DFT results

Task: estimate the r²SCAN result for Hf5BN4 (I4/m) (under 3 GPa pressure).
Answer: relative change in volume ΔV/V0 -1.144 %

Q: What does HSE06+D3 give for BBr3 (P6_3/m) (under 3 GPa pressure)?
A: The relative change in volume ΔV/V0 is -26.14 %.

Q: What does r²SCAN give for ordered In0.5Ga0.5P (P3m1) (under 1.5 GPa pressure)?
A: The relative change in volume ΔV/V0 is -1.885 %.

Task: estimate the r²SCAN+D3(BJ) result for SNF (P-42_1c) (under 2 GPa pressure).
Answer: relative change in volume ΔV/V0 -8.854 %

Q: What does r²SCAN give for Na2TlPSe4 (I-42m) (under 4 GPa pressure)?
A: The relative change in volume ΔV/V0 is -12.71 %.

Q: What does r²SCAN give for Ga2AlNAs2 (I-4m2) (at 2.5 GPa)?
A: The relative change in volume ΔV/V0 is -2.446 %.

Task: estimate the r²SCAN result for ordered Ta2.5Nb0.5C2 (P4/m) (under 3 GPa pressure).
Answer: relative change in volume ΔV/V0 -1.004 %

Task: estimate the r²SCAN result for 4H-ZnS (P63mc) (at 2.5 GPa).
Answer: relative change in volume ΔV/V0 -2.907 %